Computed values

Formula	Symmetry	Functional	Result
CoGe8Pd2Ru	C2	DFT-PBEsol	density of states within about 0.4 eV of the Fermi energy 0.350 states/eV per atom
AsGa3InP3	Amm2	AM05	ΔE_f -0.30 eV atom⁻¹